DFT results

bare CoSi2(111), ending in a Si-Co-Si trilayer, ordered monolayer of the carboxylic acid C11H5F17O2 (R-COOH → RCOO* + ½ H2, R = 1H,1H,2H,2H-perfluorodecyl), 2.73 molecules per nm², 1 per cell by rev-vdW-DF2 => number of gauche bonds in the tails 1 per cell, mean number of bonds to the surface 2 per molecule, bond length from the molecule's O to the surface's Si 1.80 Å, bond length from the molecule's O to the surface's Co 2.04 Å
bare Pt(111), ordered monolayer of the carboxylic acid C5H10O2 (R-COOH → RCOO* + ½ H2, R = butyl), 3.75 molecules per nm², 1 per cell by rev-vdW-DF2 => number of gauche bonds in the tails 0 per cell, mean number of bonds to the surface 2 per molecule, mean bond length from the molecule's O to the surface's Pt 2.12 Å
bare (111)-oriented iridium surface, ordered monolayer of the phosphonic acid C11H25O4P (R-PO(OH)2 → RPO3H* + ½ H2, R = 11-hydroxyundecyl), packing density 3.93 molecules/nm², 1 per supercell by rev-vdW-DF2 => number of gauche bonds in the tails 0 per cell, mean number of bonds to the surface 2 per molecule, mean bond length from the molecule's O to the surface's Ir 2.17 Å
(-111) face of bare monoclinic HfO2, ordered monolayer of the carboxylic acid C7H5F9O2 (R-COOH → RCOO* + H*, R = 1H,1H,2H,2H-perfluorohexyl, H* on a surface anion), packing density 3.44 molecules/nm², 3 per supercell by rev-vdW-DF2 => number of gauche bonds in the tails 1 per cell, mean number of bonds to the surface 2 per molecule, mean bond length from the molecule's O to the surface's Hf 2.22 Å
uncoated RuAl(110) substrate, ordered monolayer of the phosphonic acid C10H6F17O3P (R-PO(OH)2 → RPO3H* + ½ H2, R = 1H,1H,2H,2H-perfluorodecyl), packing density 2.28 molecules/nm², 2 per supercell by rev-vdW-DF2 (remark: r2SCAN+rVV10's magnetism here may be an artefact) => number of gauche bonds in the tails 1 per cell, mean number of bonds to the surface 2 per molecule, mean bond length from the molecule's O to the surface's Al 1.91 Å, bond length from the molecule's O to the surface's Ru 2.32 Å
(001) face of bare monoclinic ZrO2, ordered monolayer of the phosphonic acid C12H27O3P (R-PO(OH)2 → RPO3H* + H*, R = dodecyl, H* on a surface anion), packing density 3.73 molecules/nm², 1 per supercell by rev-vdW-DF2 (remark: includes a rearrangement of the surface) => number of gauche bonds in the tails 0 per cell, mean number of bonds to the surface 3 per molecule, mean bond length from the molecule's O to the surface's Zr 2.32 Å
bare (110)-oriented niobium surface, ordered monolayer of the thiol C18H38S (R-SH → RS* + ½ H2, R = octadecyl), packing density 4.34 molecules/nm², 1 per supercell by rev-vdW-DF2 => number of gauche bonds in the tails 0 per cell, mean number of bonds to the surface 4 per molecule, mean bond length from the molecule's S to the surface's Nb 2.59 Å
bare (110)-oriented copper surface, ordered monolayer of the phosphonic acid C10H6F17O3P (R-PO(OH)2 → RPO3H* + ½ H2, R = 1H,1H,2H,2H-perfluorodecyl), packing density 2.79 molecules/nm², 1 per supercell by rev-vdW-DF2 => number of gauche bonds in the tails 0 per cell, mean number of bonds to the surface 4 per molecule, mean bond length from the molecule's O to the surface's Cu 2.16 Å
uncoated AlN(10-10) substrate, ordered monolayer of the thiol C11H24OS (R-SH → RS* + H*, R = 11-hydroxyundecyl, H* on a surface anion), packing density 2.59 molecules/nm², 2 per supercell by rev-vdW-DF2 => number of gauche bonds in the tails 0 per cell, mean number of bonds to the surface 2 per molecule, mean bond length from the molecule's S to the surface's Al 2.49 Å
bare (110)-oriented tantalum surface, ordered monolayer of the sulfonic acid C8H18O3S (R-SO3H → RSO3* + ½ H2, R = octyl), packing density 5.21 molecules/nm², 2 per supercell by rev-vdW-DF2 => number of gauche bonds in the tails 0 per cell, mean number of bonds to the surface 2.5 per molecule, mean bond length from the molecule's O to the surface's Ta 2.22 Å
bare (111)-oriented nickel surface, ordered monolayer of the alcohol C8H18O (R-OH → RO* + ½ H2, R = octyl), packing density 3.85 molecules/nm², 1 per supercell by rev-vdW-DF2 => number of gauche bonds in the tails 0 per cell, mean number of bonds to the surface 3 per molecule, mean bond length from the molecule's O to the surface's Ni 1.96 Å
bare (111)-oriented rhodium surface, ordered monolayer of the alcohol C10H5F17O (R-OH → RO* + ½ H2, R = 1H,1H,2H,2H-perfluorodecyl), packing density 3.22 molecules/nm², 2 per supercell by rev-vdW-DF2 => number of gauche bonds in the tails 0 per cell, mean number of bonds to the surface 2.5 per molecule, mean bond length from the molecule's O to the surface's Rh 2.13 Å
uncoated GaN(10-10) substrate, ordered monolayer of the carboxylic acid C9H18O2 (R-COOH → RCOO* + H*, R = octyl, H* on a surface anion), packing density 4.06 molecules/nm², 2 per supercell by rev-vdW-DF2 => number of gauche bonds in the tails 0 per cell, mean number of bonds to the surface 1.5 per molecule, mean bond length from the molecule's O to the surface's Ga 1.95 Å
bare β-Ga2O3(010), ordered monolayer of the amine C10H6F17N (R-NH2 → RNH2*, R = 1H,1H,2H,2H-perfluorodecyl), packing density 1.46 molecules/nm², 1 per supercell by rev-vdW-DF2 => number of gauche bonds in the tails 0 per cell, mean number of bonds to the surface 1 per molecule, bond length from the molecule's N to the surface's Ga 2.02 Å
bare SnO2(110) in the rutile structure, ordered monolayer of the sulfonic acid C4H10O3S (R-SO3H → RSO3* + H*, R = butyl, H* on a surface anion), packing density 2.33 molecules/nm², 1 per supercell by rev-vdW-DF2 (remark: sensitive to the slab's thickness) => number of gauche bonds in the tails 0 per cell, mean number of bonds to the surface 2 per molecule, mean bond length from the molecule's O to the surface's Sn 2.22 Å
bare TiO2(110) in the rutile structure, ordered monolayer of the phosphonic acid C18H39O3P (R-PO(OH)2 → RPO3H* + H*, R = octadecyl, H* on a surface anion), packing density 3.49 molecules/nm², 2 per supercell by rev-vdW-DF2 (remark: sensitive to the slab's thickness; protons moved, so the layer isn't quite the equation's product) => number of gauche bonds in the tails 0 per cell, mean number of bonds to the surface 1.5 per molecule, mean bond length from the molecule's O to the surface's Ti 2.07 Å
bare Al(111), ordered monolayer of the amine C12H27N (R-NH2 → RNH2*, R = dodecyl), 4.84 molecules per nm², 1 per cell by rev-vdW-DF2 => number of gauche bonds in the tails 0 per cell, mean number of bonds to the surface 1 per molecule, bond length from the molecule's N to the surface's Al 2.15 Å